At the DSH level, Al3GaPAs3 (space group Pmm2) shows a calculated largest gap near E_F of 2.145 eV and a calculated electronic gap between occupied and empty levels of 2.145 eV. At the DFT-PBEsol level, Ta on the Ti site in C40 TiSi2 (space group P6222) (11.1% Ta) shows an average DOS within approximately ±0.4 eV of the Fermi level of 0.384 states/eV per atom. According to DFT (r2SCAN), Al3NbTi2 (100) (space group Cmmm) (9.9 Å film) has a WF of 4.08 eV. At the DFT (r2SCAN) level, a neutral Fe vacancy in WFe4Zn (space group F-43m) (24-atom cell, from the pure elements) shows a formation energy E_f of 1.48 eV. At the DFT (r2SCAN) level, Ga4B2As5Sb (space group P3m1) shows a unit-cell parameter a of 3.869 Å and a lattice constant c of 19.12 Å. According to optB88-vdW, a neutral Ir vacancy defect in In4IrLa (space group Pmma) (24-atom cell) (remark: doubtful: the average over energy may be far from the value at the Fermi level itself, and can even change the other way) has an average DOS within approximately ±0.4 eV of the Fermi level of 0.432 states/eV per atom. At the HSE12 level, Sc on the In site in InSb (space group P3m1) (1 in 18) shows a calculated largest gap near E_F of 0.886 eV and a calculated electronic gap between occupied and empty levels of 0.886 eV. As measured, undoped InSb (zincblende, F-43m) has a band gap of 0.18 eV (298 K). At the M05 level, Zn7CdO8 (space group Amm2) shows a calculated largest gap near E_F of 3.401 eV and a calculated electronic gap between occupied and empty levels of 3.401 eV.